DFT results

r²SCAN+rVV10 on rescaled r²SCAN geometries run on Ni3Si (Pm-3m), H trapped at a vacancy of Ni, H next to 5 Ni, including the vacancy's formation, H taken from H2 gas, removed Ni referred to the pure element (remark: not checked against measurements) finished: energy of solution ΔE_sol (ZPE not included) = 1.05 eV, ZPE-corrected solution energy (ZPE from r2SCAN) = 1.09 eV
r²SCAN+rVV10 run on a-BN (sp²), one HF molecule, at one cell's lowest site, centred 2.72 Å from the nearest atom of the undisturbed glass, closest contact H to N 1.74 Å (remark: not checked against measurements; the glass is a bond-switching model; for the intact gas, which may also react with the glass) finished: incorporation energy relative to the isolated gas species (negative if bound) = -0.78 eV, vibrational zero-point contribution to the solution energy E_sol = 0.07 eV
r²SCAN+rVV10 on rescaled r²SCAN geometries run on Cu (copper) (Fm-3m), Ar–vacancy complex, Ar next to 12 Cu, including the vacancy's formation, Ar taken from Ar gas (remark: not checked against measurements) finished: energy of solution ΔE_sol (ZPE not included) = 6.03 eV, ZPE-corrected solution energy (ZPE from r2SCAN) = 6.06 eV
r²SCAN+rVV10 run on InGaZnO4 (amorphous), one H2 molecule, at one cell's lowest site, centred 2.5 Å from the nearest atom of the undisturbed glass, closest contact H to O 2.20 Å (remark: not checked against measurements; a learned potential made the glass; for the intact gas, which may also react with the glass) finished: incorporation energy relative to the isolated gas species (negative if bound) = -0.11 eV, vibrational zero-point contribution to the solution energy E_sol = 0.11 eV
rev-vdW-DF2 on r²SCAN+rVV10 geometries run on glassy phosphosilicate network of composition Si32P4O74 with 0.125 P atoms per Si, one Kr atom, at one cell's lowest site, centred 3.02 Å from the nearest atom of the undisturbed glass, closest contact Kr to O 3.21 Å (remark: not checked against measurements; the glass is a bond-switching model) finished: incorporation energy relative to the isolated gas species (negative if bound) = -0.19 eV
r²SCAN run on AlIr (Pm-3m), one P atom captured by the Ir monovacancy, P next to 8 Al and 6 Ir, including the vacancy's formation, P taken from PH3 with release of H2, removed Ir referred to the pure element (remark: not checked against measurements; the real crystal is probably full of vacancies, unlike this ideal one) finished: energy of solution ΔE_sol (ZPE not included) = 3.76 eV, E_sol (with ZPE) = 3.55 eV
r²SCAN run on excess Ti atom in non-crystalline NbN, relaxed from the largest voids, mean over sites (remark: not checked against measurements; a learned potential made the glass; the glass settled further at some sites) finished: solution energy referenced to bulk Ti = -1.43 eV
DD-PBE0 on r²SCAN geometries run on single Mo impurity atom in glassy SiO2 with 1 OH group to 6 Si, charge +1, Fermi level at mid-gap, mean over cells' lowest sites (remark: not checked against measurements; the glass is a bond-switching model; the glass settled further in some cells) finished: E_sol (ref. free Mo atom) = -3.08 eV
RPBE on rescaled r²SCAN geometries run on HfN (hafnium mononitride) (Fm-3m), oxygen in an interstitial position, most stable site, O next to 4 Hf and 4 N, O taken from H2O with release of H2 (remark: not checked against measurements) finished: energy of solution ΔE_sol (ZPE not included) = 2.15 eV, ZPE-corrected solution energy (ZPE from r2SCAN) = 1.99 eV
HSE06 on r²SCAN geometries run on an extra Mo atom in amorphous Al2O3, charge 0, mean over cells' lowest sites (remark: not checked against measurements; a learned potential made the glass) finished: E_sol (ref. free Mo atom) = -0.62 eV
r²SCAN+rVV10 on rescaled r²SCAN geometries run on TiRu (Pm-3m), one H atom captured by the Ru monovacancy, H next to 1 Ru and 4 Ti, including the vacancy's formation, H taken from H2 gas, removed Ru referred to the pure element (remark: not checked against measurements) finished: energy of solution ΔE_sol (ZPE not included) = 2.47 eV, ZPE-corrected solution energy (ZPE from r2SCAN) = 2.53 eV
RPBE on r²SCAN geometries run on V2N (divanadium nitride) (P-31m), ruthenium in an interstitial position (remark: not checked against measurements) finished: solution energy of Ru relative to bulk Ru = 4.60 eV